DFT results

compound  method  remark  result
ScOBr on In2Se3-oct  r2SCAN+rVV10 with HSE06 band edges  this method failed a lab check: barrier for holes  hole barrier from the lower sheet into the upper 1.18 eV
ZrSi2(010) [Cmcm] on InP(100) [F-43m]  r2SCAN+rVV10  -  shortest distance across 2.26 Å
P21/c LaTaO4(100) on P42/mnm ZnF2(100)  r2SCAN+rVV10  -  work of separation 0.888 J/m²; shortest distance across 1.95 Å; interface dipole -1.26 eV
interface of In0.0625Ga0.9375As0.125Sb0.875 with In0.125Al0.4375Ga0.4375Sb, strained to GaSb (001)  HSE06 + SOC  -  electron barrier from the first layer into the second 0.559 eV; hole barrier from the first layer into the second 0.117 eV; calculated first layer's gap 0.403 eV; calculated second layer's gap 1.08 eV